DFT results

1. lone aluminum adatom at an A step on Al(111) whose edge has tungsten in every second site: transition-state theory on PBEsol (remark: the same calculation in r2SCAN+rVV10 missed its lab check on barriers; the adatom is metastable, as it's lower once it enters or rearranges the surface; probably depends on the cell's size; the added element's arrangement is assumed; only a scale, as the barrier is under 3 kT) interlayer mass-transport rate per path, exchange mechanism, downward, at 25 °C 2.8e+12 s⁻¹, interlayer mass-transport rate per path, exchange mechanism, downward, at 100 °C 2.8e+12 s⁻¹, interlayer mass-transport rate per path, exchange mechanism, downward, at 250 °C 3e+12 s⁻¹, interlayer mass-transport rate per path, exchange mechanism, downward, at 400 °C 3e+12 s⁻¹
2. single Rh adatom at a close-packed step on vicinal Pt(100): transition-state theory on PBEsol with r2SCAN+rVV10's prefactor (remark: the same calculation in r2SCAN+rVV10 missed its lab check on barriers; functionals disagree on its spin; the prefactor is assumed, and may be tenfold off) interlayer mass-transport rate per path, exchange mechanism, downward, at 25 °C 0.0082 s⁻¹, interlayer mass-transport rate per path, exchange mechanism, downward, at 100 °C 7.0 s⁻¹, interlayer mass-transport rate per path, exchange mechanism, downward, at 250 °C 15000 s⁻¹, interlayer mass-transport rate per path, exchange mechanism, downward, at 400 °C 1.1e+06 s⁻¹
3. a single Hf adatom at a B step (with a triangular microfacet) of Cu(111): transition-state theory on r2SCAN+rVV10 (remark: this method missed its lab check on barriers; the adatom is metastable, as it's lower once it enters or rearranges the surface; the prefactor is assumed, and may be tenfold off; only a scale, as the barrier is under 3 kT) interlayer mass-transport rate per path, exchange mechanism, downward, at 25 °C 1.1e+11 s⁻¹, interlayer mass-transport rate per path, exchange mechanism, downward, at 100 °C 1.9e+11 s⁻¹, interlayer mass-transport rate per path, exchange mechanism, downward, at 250 °C 3.6e+11 s⁻¹, interlayer mass-transport rate per path, exchange mechanism, downward, at 400 °C 5e+11 s⁻¹